Calculations on the (101) facet of Co₄(CN₂)N₃ (P-4m2, No. 115) with r2SCAN yield a surface energy γ of 1.11 J m-2. With r2SCAN, we obtain for Ag₄TeO₅ (P-1, No. 2) a net magnetization of 0.00 μ_B/atom. With r2SCAN, we obtain for Mg₃Mn₂N₄ (Pmmn, No. 59) a ΔEf of -0.80 eV atom⁻¹. With r2SCAN+rVV10, we obtain for Re3HSe4 (Cmcm) a net magnetization of 0.00 μ_B/atom.